Simulation summary

Q: What does r²SCAN+rVV10 give for the reaction Mg(C5H5)2(g) + NH2* → NH(MgC5H5)* + C5H6(g) (exchange with a surface group; the two bonds swap partners) at a surface In atom on otherwise clean InN(10-10) (a neighbouring N bears H, 1.61 nm² cell) (remark: the saddle covers only a later part of the step; the surface rearranged as it relaxed)?
A: The Bader charge of the reacting N atom at the transition state is -1.46 e, the Bader charge of the reacting H atom at the transition state is 0.24 e and the Bader charge of the reacting Mg atom at the transition state is 1.70 e.

Q: What does rev-vdW-DF2//r²SCAN+rVV10 give for SnCl4 adsorbed on β-Si3N4(0001) with 6.0 NH2 and 6.0 NH per nm² (coverage 0.67 per nm², intact) (remark: not checked against measurements)?
A: The adsorbate binding energy E_b (more negative = stronger binding) is -1.00 eV.

Task: estimate the rev-vdW-DF2//r²SCAN+rVV10 result for the reaction Hf-O-H* + SiH3(NiPr2) → Hf-O-SiH3* + HNiPr2 (next cycle's ligand exchange; following O-H* + HfCl4 → O-HfCl3* + HCl and then O-HfCl3* + H2O → O-HfCl2(OH)* + HCl and then O-HfCl2(OH)* + H2O → O-HfCl(OH)2* + HCl and then O-HfCl(OH)2* + H2O → O-Hf(OH)3* + HCl; the grafted Hf is bonded to one O and one OH of the surface) on silanol-terminated SiO2(101) in the α-cristobalite structure, α_OH = 4.9 OH/nm² (single silanols only) (1.63 nm² slab cell) (remark: r2SCAN+rVV10 missed its lab check on barriers).
Answer: activation barrier relative to the adsorbed state 0.35 eV, transition-state energy relative to the separated reactants -0.42 eV, backward barrier from the adsorbed products 0.97 eV and effective energy barrier including the desorption step (largest climb from any state to any later state) 0.69 eV

Q: What does r²SCAN+rVV10//rev-vdW-DF2 give for CH2CHCH/CoSi2(111) (Si-terminated, Si precoverage 16.1 nm⁻²) (simulation cell of 1.12 nm² in the surface plane) (remark: the same calculation in rev-vdW-DF2 missed its lab check on clean surfaces)?
A: The energy of formation from CH4(g) and H2(g) is 2.76 eV and the ΔE_ads relative to the clean surface (positive = weaker adsorption) is -0.11 eV.

Q: What does r²SCAN+rVV10 give for the reaction Si-CH3 + HCl → Si-Cl + CH4 of one molecule with one Si-CH3 bond in Si40C44H60 model of a-SiC:H at 42 at% H (at one 1.89 Å bond picked as typical, with the attacked Si bonded to 3 C and 1 Si, and the leaving C to 3 H and 1 Si at angles of 107°, 107° and 119° to the bond, at the transition state) (remark: the glass is a bond-switching model; the highest of 2 saddles)?
A: The imaginary normal-mode frequency with the remainder of the glass matrix immobilized is 42 cm-1, the Si–C distance (attacked atom to leaving atom) is 2.40 angstrom, the distance between the attacked Si and the Cl of the molecule is 3.09 angstrom, the distance of the transferred hydrogen atom from the molecule's chlorine atom is 2.29 angstrom and the C···H distance (leaving atom to transferred atom) is 1.12 angstrom.

Task: estimate the r²SCAN+rVV10 result for an N atom (in C6H19N3Si; bonded to 2 C and Si, and to Ir of the surface) of reacted SiH(NMe2)3 (rearranged) on Ir(111) with a quarter monolayer of O adsorbed at fcc hollows in a (2×2) pattern (adsorbate coverage of 0.98 per nm²) (remark: other products may be lower).
Answer: shortest N–C bond length 1.48 angstrom, d_max(N–C) 1.50 angstrom, nitrogen–silicon bond length 1.80 angstrom, distance from adsorbate N to the bonded surface Ir atom 2.36 angstrom and Δz above the uppermost heavy atom of the adsorbate-free surface 1.2 angstrom

Task: estimate the ωB97M-V//ωB97X-D3(BJ) result for the gas-phase dissociative ionization e⁻ + MoMe6 → MoMe5 + CH3⁺ + 2 e⁻ (remark: not checked against measurements).
Answer: thermodynamic threshold energy at 0 K 10.64 eV

Q: What does r²SCAN+rVV10 give for HfCl4 adsorbed on model of the native oxide film on cobalt, wurtzite CoO(0001) with bridging OH at a surface density of 5.7 nm⁻² (lateral cell area: 1.40 nm²) (remark: not checked against measurements; includes a rearrangement of the surface)?
A: The molecular adsorption energy, E(surface + molecule) − E(surface) − E(molecule) is -3.05 eV.

Q: What does ωB97M-V/SMD//B3LYP-D4 with 12 explicit outer waters give for [MoO3(C2H3O2)2(H2O)]²⁻(aq) (octahedral, singlet, ligand bound by 2 carboxyl O; ligand, in any protonation state: acetate)?
A: The net IAO charge on the outer-sphere waters is -0.53 e.

Q: What does hybrid DFT (HSE06) give for a Si vacancy near the interface of SiO2 on the (0001) and (000-1) faces of 4H-SiC (in 4H-SiC, 6.4 Å from C-face SiO2/4H-SiC(000-1) interface 2, site coordinated by 4 C) (remark: one site in one model; the defect moves or rebonds away from this site)?
A: The net spin moment, q = +2 is 0.00 Bohr magnetons and the minimum C–C distance across the vacancy (q = +2) is 1.50 angstrom.

Task: estimate the DFT-PBEsol result for Gd-substituted wurtzite GaN (16.7% cation-site substitution) (0 GPa, Ga40Gd8N48 quasirandom supercell, single configuration) (remark: not checked against measurements).
Answer: electromechanical coupling coefficient k_t² 4.3 %

Q: What does transition-state theory on r²SCAN-D4//PBE0-D3(BJ) give for the gas-phase reaction Ru(MeCp)(dmpd) + H2 → Ru(MeCp)H + Hdmpd (dmpd: 2,4-dimethylpentadienyl) (remark: not checked against measurements; the saddle lies below the separated products; oxidative addition wasn't searched)?
A: The common logarithm of the pseudo-unimolecular rate constant in s⁻¹ at 200 °C with the co-reactant at 100 Pa is -18.4, the common logarithm of the pseudo-unimolecular rate constant in s⁻¹ at 300 °C with the co-reactant at 100 Pa is -13.1 and the common logarithm of the pseudo-unimolecular rate constant in s⁻¹ at 400 °C with the co-reactant at 100 Pa is -9.4.

Task: estimate the binary-encounter-Bethe (BEB) theory on Hartree-Fock orbitals with an ωB97M-V threshold result for gaseous Si(iPr)Cl2 (name: dichloro(isopropyl)silicon) (remark: not checked against measurements).
Answer: peak total electron-impact ionisation cross-section 16.9 Å² and electron energy at the ionization cross section maximum 71 eV

Q: What does hybrid DFT (HSE06) give for Mg on Si's site in diamond cubic Si [Fd-3m] (charge 0, spin 1, about C3v symmetry, nucleus: Si with 4 Si at 2.35 to 2.36 Å, 5.81 Å from the atom with the most spin, mean of 6 alike) (remark: the isotropic part lacks core polarization)?
A: The A_iso(²⁹Si) is -2.90 MHz and the silicon-29 dipolar hyperfine coupling constant (A∥ − A_iso)/2 is -1.13 MHz.

Task: estimate the rev-vdW-DF2 result for the reaction Mo((CH3)3CN)2(C2H5)Cl* + H* → Mo((CH3)3CN)2Cl* + C2H6* on Mo(110) (remark: the barrier may be far too high, as the path may not begin at the reactant's lowest pose).
Answer: Mo-C bond length in the transition state (breaking bond) 2.32 angstrom, C···H distance in the TS geometry (bond making) 1.58 angstrom, absolute value of the transition-state imaginary frequency, frozen slab 881 cm-1, net Bader charge of the adsorbate at the transition state -1.72 e and change in forward activation energy on including zero-point energy -0.03 eV

Task: estimate the rev-vdW-DF2 result for BHF adsorbed on Rh(211) (remark: some starts fell apart, so it may be short-lived).
Answer: net charge of the adsorbed species by Bader analysis 0.03 e, work function change upon adsorption at one adsorbate per 1.07 nm² 0.36 eV and highest harmonic vibrational frequency of the adsorbate 2391 cm-1

Q: What does DFT (r2SCAN) give for the complex formed by Al replacing Zn and a native O interstitial in monoclinic IGZO [P2/m] (cation-ordered structure, lowest-energy configuration for each charge state) (remark: not checked against measurements)?
A: The minimum principal component of the elastic dipole tensor, charge state -1, Fermi level at the valence band maximum (positive for expansion) is -2.2 eV, the middle eigenvalue of the elastic dipole tensor, charge state -1, E_F at the valence band maximum (positive for lattice expansion) is 10.3 eV and the largest elastic dipole eigenvalue at charge -1, Fermi energy at the valence-band maximum (positive if the lattice expands) is 12.6 eV.

Q: What does r²SCAN+rVV10 give for a surface O atom (bonded to H and Hf, and to Mo of the adsorbate; donating an H bond to O; 0.1 Å above the adsorbate-free surface's top heavy atom) beside intact adsorbed MoF6 on HfO2(-111) (monoclinic, hydroxylated, 2.3 terminal OH nm⁻² + 2.3 bridging OH nm⁻²) (adsorbate coverage of 0.76 per nm²) (remark: partly dissociated, with a bond stretched by over 18%)?
A: The oxygen–hydrogen bond length is 0.98 angstrom, the oxygen–hafnium bond length is 2.28 angstrom, the distance from surface O to the bonded Mo atom of the adsorbate is 1.94 angstrom and the H···A contact length of the donated hydrogen bond (A = O) is 1.83 angstrom.

Task: estimate the rev-vdW-DF2 on r²SCAN+rVV10 geometries result for the reaction Si-OH + H2O → Si-OH + H2O of one molecule with one Si-OH bond in amorphous SiO2 with one OH group per six Si atoms (Si36O75H6 model) (for the bond with the lowest-energy transition state found) (remark: barely checked against measurements; the glass is a bond-switching model; probably about 0.2 eV too low, to judge by coupled cluster on molecules).
Answer: activation energy E_a from the lowest-energy pre-reaction state at the bond 1.45 eV

Q: What does rev-vdW-DF2 give for the reaction RuCp2* → Ru(Cp)* + (Cp)* on Ru(0001) precovered with 10.1 O per nm² (simulation cell of 1.59 nm² in the surface plane) (remark: this method missed its lab check on clean surfaces' barriers; DFT didn't follow the whole path; it binds differently on the clean surface; the clean surface's value is doubtful)?
A: The transition-state destabilization relative to the clean surface, both energies referenced to the gas (positive = less stable) is 1.12 eV.

Q: What does CCSD(T)//ωB97X-D3(BJ) give for the vapor-phase conversion of Ni(CO)3 into NiHI(CO)3 via HI oxidative addition (remark: the same calculation in ωB97M-V missed its lab check on transition metals' reaction enthalpies; a large T1 diagnostic; the path may end in a higher isomer of the product)?
A: The Δ_rH(298 K) is -38.6 kJ mol⁻¹.

Task: estimate the PBEsol ΔSCF on HSE06 geometries result for a Si atom (bonded to 2 O at 1.65 to 1.68 Å and 2 Si at 2.42 to 2.61 Å; 2.5 Å from the defect's centre; 0.1 Å into the Si from the interface) at a Si vacancy (charge -1; spin moment 1 μB; 1.8 Å into the Si from the interface) in a stack of Si4O5N2/Si(001) (remark: atoms' shifts narrowly missed their lab check; one small model of the interface; the mean of any spin-split line; the frozen core made Si's shifts 12% too large in test molecules).
Answer: Si 2p binding energy shift with respect to the average in the interior of defect-free silicon 1.93 eV

Q: What does r²SCAN+rVV10 give for a polar Pca2_1 Hf0.5Zr0.5O2(001) slab between the (110) faces of two rhodium electrodes shorted together (8 cation planes thick, ordered alloy, fcc Rh strained to fit the film, abrupt single-domain model, polarization counted from cubic fluorite, polarized from bottom to top, with one O moved from the film's outermost layer into the electrode at the top interface, one per 79 Å², neutral cell, planes counted from the interface that the polarization points away from) (remark: not checked against measurements)?
A: The mean cation Bader charge q_Bader in cation plane 1 is 2.59 e, the mean cation Bader charge q_Bader in cation plane 2 is 2.67 e, the mean cation Bader charge q_Bader in cation plane 3 is 2.67 e, the mean cation Bader charge q_Bader in cation plane 4 is 2.67 e, the mean cation Bader charge q_Bader in cation plane 5 is 2.67 e and the mean cation Bader charge q_Bader in cation plane 6 is 2.67 e.

Q: What does DFT (r2SCAN) give for the 4H polytype of SiC (P6₃mc) in which arsenic occupies 0.781% of the silicon sites (3.8×10²⁰ dopants per cm³) (periodic supercell, dopant charge state q = 0, k site next to 4 C, undoped r2SCAN cell parameters, site point group 3m, SOC not included) (remark: not checked against measurements; another form is close in energy, and other methods may prefer it)?
A: The height of the Fermi level above the conduction band bottom in the undoped crystal with the same free-electron density and a uniform neutralising background is 0.212 eV.

Task: estimate the DD-r²SCAN result for the complex formed by Ge replacing Al and O replacing N in wurtzite aluminum nitride [P63mc] (energetically preferred configuration in each charge state) (remark: the pair may not be bound; not checked against measurements).
Answer: relaxation volume of the defect with charge +2, electron chemical potential at the VBM 0.7 Å^3, Ω_rel for q = +2 with E_F at the conduction-band minimum 14.7 Å^3, ∂E^f/∂ε_biax, (001) plane, tensile ε > 0, q = +2, E_F = VBM 196 meV/% and formation energy strain slope, uniaxial tension ∥ [100], q = +2, E_F − E_VBM = 0 70 meV/%

Task: estimate the LAK + Boltzmann transport with a constant mean free path result for SrTl2 [P63/mmc] (r2SCAN structure) (remark: the same calculation in r2SCAN missed its lab check).
Answer: apparent Hall density at T = 295 K based on the magnitude of the average R_H 0.203 ×10²² cm⁻³ and Hall mobility per nm of mean free path at 295 K 5.92 cm² V⁻¹ s⁻¹

Task: estimate the rev-vdW-DF2 result for the reaction Ti(CH3CH(CH3)O)(NH3)* → Ti(CH3CH(CH3)O)* + NH3* on N/Ti-terminated TiN(100) (remark: this method puts whole depositions too far uphill).
Answer: energy of reaction with all species adsorbed separately 0.40 eV

Task: estimate the ωB97M-V//ωB97X-D3(BJ) result for the gas-phase dissociation FeI2(CO)⁺ (rearranged) → FeI2 + CO⁺ (remark: not checked against measurements; spin-contaminated).
Answer: dissociation energy D_0 5.78 eV

Q: What does harmonic transition-state theory on optB88-vdW//rev-vdW-DF2 give for the reaction Al(N(CH3)2)Cl2* → Al(N(CH3)2)Cl* + Cl* on Al-terminated θ-CuAl2(001) (remark: the same calculation in rev-vdW-DF2 missed its lab check on barriers)?
A: The decadic logarithm of the forward rate coefficient in s⁻¹ at 200 °C is 9.8, the decadic logarithm of the forward rate coefficient in s⁻¹ at 300 °C is 10.3, the decadic logarithm of the forward rate coefficient in s⁻¹ at 400 °C is 10.7, the log10 of the reverse reaction rate per site in s⁻¹ at unit coverages and 300 °C is 9.3 and the log10 of the reaction probability per gas-surface collision at 300 °C is 0.0.

Q: What does B3LYP-D4/C-PCM give for the first transition state in the aqueous cleavage of the Si-O bond of SiH2(SiH3)-OH (a cluster model of silicon) by HF with H3O⁺ (3 further explicit waters, etchant at 1 mol/L, its parts already together, associative path; at this point: Si-F forms and 2 H transfers)?
A: The Si–O_LG distance (LG: leaving group) is 1.796 angstrom, the imaginary frequency (absolute value) is 263 cm-1, the internuclear distance of the nascent Si–F bond is 2.089 angstrom and the forming bond–leaving group bond angle is 176 °.

Q: What does HISS give for one N atom replacing one O atom in amorphous In-Ga-Zn oxide (In:Ga:Zn atomic ratio 5:1:6) (at an O site originally bonded to Zn at 1.97 Å, In at 2.05 Å, In at 2.12 Å, Zn at 2.33 Å, Fermi level at the conduction band minimum, against ½N2 and ½O2) (remark: a learned potential made the glass; not checked against measurements, and a related check on crystals missed; one site in one model)?
A: The E_form, charge state +1 is 5.87 eV and the E_form, charge state -1 is 3.69 eV.

Q: What does PBEsol (partly with r²SCAN force constants) + T-matrix and Boltzmann transport give for Co replacing Ga in wurtzite gallium(III) nitride [P63mc] (charge state -1, 3 unpaired electrons, free-carrier scattering neglected, defect concentration 1 × 10²⁰ cm⁻³, directionally averaged) (remark: the same calculation in r2SCAN missed its lab check on dopants that give free carriers; the defect's scattering is probably a little low; leaves out scattering by the defect's spin or reorientation)?
A: The relative lowering of the 300 K lattice thermal conductivity is 24 % and the increase in inverse thermal conductivity at room temperature is 1.4 m K/kW.